Computed values

A surface Ag atom (bonded to 9 Ag, and to Cl and Mo of the adsorbate; level with the adsorbate-free surface's top heavy atom) beside the adsorbed product of the step MoCl5 → MoCl4* + Cl* on Ag(111) (clean surface) (coverage 0.87 per nm²) was studied in r2SCAN ΔSCF on r2SCAN+rVV10 geometries (remark: its lab check passed, but had no case like this; may be in another magnetic state; the product may have lower forms; may include a change of magnetic state), where its EB(Ag 3d5/2) (EF = 0, calibrated to one experimental line) equals 366.60 eV, its EB(Ag 3d5/2) − EB(substrate Ag 3d5/2) equals -1.71 eV and its ΔBE_final(Ag 3d5/2) vs. substrate peak equals -1.48 eV.